Simulation summary

orthorhombic sodium lutetium bismuth telluride (Na<sub>2</sub>LuBiTe<sub>4</sub>) [#74], (112) surface; r²SCAN+rVV10; γ<sub>surf</sub>: 0.54 J/m2